Computed values

A neutral vacant germanium site (site 3 of 10) in SnGe10Si in P3m1 (48-atom host supercell, chemical potentials taken from the elemental phases) was studied in PET-OMAD-S (machine-learned potential), where its formation enthalpy equals 2.12 eV.